DFT results

Compound & Symmetry & Case & Functional & Remark & Vacuum work function [eV] \\
\hline
tetragonal AgCu(110) & No. 129 & thickness t = 7.9 Å & DFT (PBEsol) & doubtful: the k-mesh, or the interpolation on it, may be too coarse & 4.55 \\